Simulation summary

Compound  Theory  Remark  Result
InGaAs2(001)–Au interface  r²SCAN with HSE06 band edges  this method failed a lab check: a barrier's change between two contacts on one III–V crystal; this method failed a lab check: a barrier's change between two nitrides or other such compounds on Si or Ge  electron injection barrier 0.09 eV; hole injection barrier 0.43 eV
Nb5Si3 on GaSb(110)  r²SCAN with HSE06 band edges  this method failed its lab check  electron injection barrier 0.34 eV; hole injection barrier 0.20 eV
film of cubic RuAl(110) on orthorhombic BaZnF4(010)  r²SCAN+rVV10 with HSE06 band edges  this method failed a lab check: a barrier's change between two metals on one substrate  electron injection barrier 1.70 eV; hole injection barrier 5.47 eV
GaN channel with a Ga0.7La0.3O1.29N0.14 dielectric  r²SCAN with hybrid band edges  a learned potential made the glass; this method failed a lab check: barrier for electrons  electron injection barrier 0.862 eV